Task: estimate the rev-vdW-DF2 result for supported Zn_3 cluster on bare β-phase Si3N4(0001) (lowest form found, unreacted with the surface) (remark: the same calculation in r2SCAN+rVV10 missed its lab check; the surface is metastable, as it has a lower form).
Answer: energy per atom relative to the bulk metal -0.67 eV and binding energy per atom against free atoms (positive if bound) 1.77 eV

Task: estimate the HSE result for the Hf_Al–Mg_Al center in θ-Al2O3 (charge -1, spin 1/2, on the Al site with 6 O at a mean 1.93 Å and the Al site with 6 O at a mean 1.93 Å, about C1 symmetry, nucleus: O with 3 Al at 1.78 to 1.83 Å, 3.18 Å from the atom with the most spin).
Answer: net p spin on the atom (in its PAW sphere) 0.040 electrons

Task: estimate the r2SCAN with HSE06 band edges result for the Cd_Al defect in indium aluminum phosphide InAl3P4 (space group P-43m) (an ordered alloy) (remark: a further charge may be stable; this method missed its lab check).
Answer: highest stable charge 0.00 e and lowest stable charge -1 e

Task: estimate the rev-vdW-DF2//r2SCAN+rVV10 result for the removal of one surface atom as SiCl3(g) on initially clean Si(100)-p(2×2) with buckled dimers after adsorption of 5.1 HCl molecules per nm² (1.18 nm² cell) (remark: not checked against measurements; a rebuilt layer, which a real surface needn't reach; an upper bound).
Answer: removal energy (at the easiest site found, with any ligands taken from the surface) 3.15 eV

Q: What does LAK with a full core hole on r2SCAN geometries give for an O atom (neighbours Ga at 1.81 Å (which has 4 O), Ga at 1.92 Å (5 O), In at 2.15 Å (6 O)) in amorphous InGaZnO_x (In/Ga/Zn molar ratio 1/4/1) (defect-free, quenched sample 6, 1 eV broadening, energy scale calibrated to ZnO's measured peak) (remark: such values missed their lab check; a learned potential made the glass)?
A: The onset of the O K-edge absorption (where the cross-section reaches 0.25 Mb) is 532.18 eV, the centroid of the O K-edge absorption (over 528 to 548 eV) is 538.76 eV, the peak energy of the O K-edge absorption (1st of 3 peaks) is 534.4 eV, the peak energy of the O K-edge absorption (2nd of 3 peaks) is 540.0 eV and the peak energy of the O K-edge absorption (3rd of 3 peaks) is 542.9 eV.

Q: What does HSE06 ΔSCF on r2SCAN geometries give for an O atom (neighbours Ga at 1.83 Å (which has 4 O), In at 2.14 Å (7 O), In at 2.33 Å (5 O); H at 2.24 Å; 2.24 Å from the defect) at an O vacancy holding one H (charge -1; as H on metal; the missing O was bonded to 2 In and 1 Ga; nearest metals Ga at 1.6 Å, In at 1.9 Å, In at 2.4 Å, In at 3.1 Å and Ga at 3.1 Å) in a-InGaO (In:Ga = 2:1) (remark: not checked against measurements; a learned potential made the glass; metals trap two of the electrons, and in HSE06 such forms are almost never as stable as charge +1; without the cell's charged background, about 0.2 eV higher per unit of positive charge)?
A: The core-level O 1s binding-energy shift (relative to its element's mean in the defect-free film) is -0.21 eV.

Q: What does one-shot HSE06 on r2SCAN+rVV10 orbitals and geometries give for a free-standing (001) film of 8 cation layers cut from α-PbO2-type (Pbcn) GeO2 (indexed on a 4.3 × 5.3 × 4.8 Å cell, bare) (remark: this method missed its lab check; the k-mesh can miss a band edge)?
A: The ionisation energy (from the bulk band edge, mean of both faces) is 9.93 eV.

Q: What does ωB97M-V//r2SCAN+rVV10 give for the ligand transfer F* + AlCl(CH3)2 → Cl* + AlF(CH3)2, which hands Cl to a top Ga atom (originally bonded to 3 F and 2 O; already with 2 Cl in place of as many F) on fluorinated β-Ga2O3(010), with 11.6 F per nm² (1.37 nm² cell) (remark: not checked against measurements; other bonds change too; the ligand ends on another atom; the surface is metastable, as it has a lower form)?
A: The reaction energy (from the most strongly bound state found to the separated products) is 2.27 eV.

Task: estimate the DD-PBE0 on HSE06 geometries result for S on N's site next to a vacancy of N in wurtzite GaN (space group P63mc) (charge +1, spin 1/2, about C1 symmetry, nucleus: Ga with 4 N at 1.94 to 1.95 Å, 3.16 Å from the atom with the most spin) (remark: the isotropic part lacks core polarization).
Answer: isotropic ⁶⁹Ga hyperfine coupling a 55.2 MHz and axial ⁶⁹Ga hyperfine coupling b (A∥ = a + 2b) 4.06 MHz

Q: What does RPBE//r2SCAN+rVV10 give for the removal of one surface atom as CCl(g) on diamond(111), with one H on each top C atom, after replacing 18.3 H per nm² by Cl (0.88 nm² cell) (remark: not checked against measurements; a rebuilt layer, which a real surface needn't reach; an upper bound)?
A: The removal energy (at the easiest site found, with any ligands taken from the surface) is 9.69 eV.

Task: estimate the RPBE on r2SCAN geometries result for dissolved Zr in Ti5Si3 (space group P63/mcm) (rich limits set by the pure elements or spontaneous vacancies, ignoring other compounds) (remark: the same calculation in r2SCAN missed its lab check; this route is in doubt).
Answer: equilibrium activation energy of diffusion by Ti vacancies, from its most stable site (Ti-rich) 5.40 eV and equilibrium activation energy of diffusion by Ti vacancies, from its most stable site (Si-rich) 4.20 eV

Task: estimate the HSE result for interstitial oxygen near the interface between amorphous Al2O3 and bixbyite In2O3(001) (0.0 Å into the amorphous Al2O3 from interface 2, bonded to 1 Al + 1 In + 1 O at charge +2, bonded to 4 In at charge -2) (remark: one site in one model; a metastable level; not converged with the cell's size; this method missed its lab check).
Answer: transition level above valence band of bixbyite In2O3 (+2/+1) 1.64 eV, transition level below conduction band of bixbyite In2O3 (+2/+1) 0.96 eV, transition level above valence band of amorphous Al2O3 (+2/+1) 1.18 eV and transition level below conduction band of amorphous Al2O3 (+2/+1) 4.26 eV

Task: estimate the RPBE on r2SCAN geometries result for Li dissolved in niobium nitride Nb2N (space group P-31m) (rich limits set by the pure elements or spontaneous vacancies, ignoring other compounds) (remark: the same calculation in r2SCAN missed its lab check).
Answer: equilibrium activation energy of diffusion by Nb vacancies, from its most stable site (Nb-rich) 5.37 eV and equilibrium activation energy of diffusion by Nb vacancies, from its most stable site (N-rich) 4.15 eV

Task: estimate the r2SCAN+rVV10 result for Re adatom on a free-standing h-BN monolayer with a 21.8° 5-7 grain boundary with N-N bonds (remark: not checked against measurements; the saddle is unconfirmed; a trap on the path costs more to leave; from below, a trap on the path costs more to leave; assumes that the spin changes freely).
Answer: barrier to pass through the sheet from where it lands (from above) 1.12 eV and barrier to pass through the sheet from where it lands (from below) 1.18 eV

Q: What does HSE give for Si_i point defect near the SiO2-on-Si3N4 interface (2.3 Å into the amorphous Si3N4 from interface 1, bonded to 2 N at charge +2, bonded to 1 N + 3 Si at charge -2) (remark: one site in one model; its rebonding leaves an atom further out short of a bond; not converged with the cell's size; this method missed its lab check)?
A: The effective correlation energy U (charge +1) is 1.67 eV.

Task: estimate the HSE result for the Ga_Zr–La_Zr center in monoclinic ZrO2 (space group P2_1/c) (charge -1, spin 1/2, about C1 symmetry, nucleus: O with 1 O at 2.12 Å and 3 Zr at 2.14 to 2.18 Å, with the most spin) (remark: this charge is never the stable one).
Answer: principal ¹⁷O hyperfine value (smallest in size) 9.09 MHz, principal ¹⁷O hyperfine value (middle in size) 9.46 MHz, principal ¹⁷O hyperfine value (largest in size) -238 MHz and core-polarization part of the isotropic ¹⁷O hyperfine coupling 70.9 MHz